DFT-r2SCAN predicts that As on O's site in α-quartz GeO2 in P3121 has a nearest-neighbour As–Ge distance, charge state 0 of 2.30 Å, a displacement of As from the lattice site in charge state 0 of 0.84 Å, a nearest-neighbour As–Ge distance, charge state -1 of 2.27 Å and a displacement of As from the lattice site in charge state -1 of 0.92 Å.